DFT results

| compound | symmetry | method | remark | magnetic moment [μB/atom] |
|---|---|---|---|---|
| HfMn2O6 | P-31m | DD-RSH-CAM | not the ground state | 0.67 |